Simulation summary

Formula; Space group; Method; V/N [Å^3/atom]
tetragonal Ca2RbCsSb2; P4mm; PBEsol; 40.9